Calculated properties

According to DD-PBE0, SrAlInSnO₆ in R3 has a theoretical band gap of 4.50 eV.

According to PET-OMAD-S (machine-learned potential), Cd₂MgS₂Se in Imm2 has a ΔEf of -0.85 eV atom⁻¹.

According to LDA, Ga₂Se₂Te in Immm (remark: doubtful) has an electronic density of states near the Fermi level (within about 0.2 eV) of 0.444 states/eV per atom.

At the LDA level, Ga₂AlNAs₂ in Cm shows a cell volume per atom of 17.8 Å3/atom.

At the SevenNet-l3i5 (machine-learned potential) level, CaS₂ in Cmcm shows a compression modulus of 37 GPa.

According to r2SCAN, K₂TaNbO₆ in R3 has a maximum zone-centre vibrational frequency of the computational cell of 789.3 cm-1 and a KNbO₃–KTaO₃ mixing energy (R-3 endmembers as reference) of 1.097 meV per atom.

According to PBEsol, Sr2SnO2SeS in Cm (+1% biaxial strain in the (100) plane, other dimensions held) (remark: without LO-TO splitting) has a top zone-centre optical mode of 567 cm-1.

According to PBEsol, CsRb₂KI₄ in Cmmm has a mean electronic dielectric constant ε∞ of 2.900 and a long-wavelength refractive index n∞ averaged over polarisation directions of 1.703.

At the vdW-DF2 level, CsH2N in Cm (-1% biaxial strain in the (100) plane) shows a strain energy Es of 0.436 meV per atom and an average in-plane normal stress (+ tensile, − compressive) of -0.257 GPa.

According to HSE06, Ni2AgSb in Fm-3m has a compression modulus of 146 GPa.

According to r2SCAN, Cd₂Pb₂AsP₂Sb in C2 has a lattice parameter along the a axis of 13.91 Å, a b-axis length of 6.153 Å, a c-axis length of 6.253 Å, a theoretical density of 6.222 g/cc, an average distance from each atom to its closest neighbor of 2.641 Å and an angle β between the conventional lattice vectors a and c of 116.5 deg.

At the r2SCAN level, Mg₃Zn₂S₃Se₂ in R3m (-2.25% uniaxial strain along [1-100]) (remark: without LO-TO splitting) shows a top zone-centre optical mode of 393 cm-1.

At the r2SCAN level, Ga₂LuAlS₆ in R3 shows a ΔEf of -1.18 eV atom⁻¹.

At the r2SCAN level, GaB₃PAs₃ in Cm shows a hole effective mass mh* harmonically averaged over directions of 0.232 m_0.

According to TM, Hf₂ZrTiN₄ in Pmmm (remark: doubtful: it includes the strain energy of another functional's geometry) has a ΔEf of -1.85 eV atom⁻¹.

At the r2SCAN level, Hg2Zn2SSe3 in R3m shows a lattice parameter along the a axis of 4.111 Å, a c-axis length of 41.19 Å, a theoretical density of 6.618 g/cc and an average distance from each atom to its closest neighbor of 2.500 Å.